Formula, Symmetry, Theory, Formation energy [eV/atom]
orthorhombic NbAu2, Immm, PET-OMat-S (machine-learned potential), -0.1